Simulation summary

Task: estimate the RPBE-D3//r2SCAN+rVV10 result for CoCp(CO)2 adsorbed on α-quartz SiO2(0001) with 9.7 geminal silanols per nm² (coverage 0.70 per nm², intact) (remark: the same calculation in r2SCAN+rVV10 missed its lab check).
Answer: adsorption energy E_ads (negative = exothermic) -0.45 eV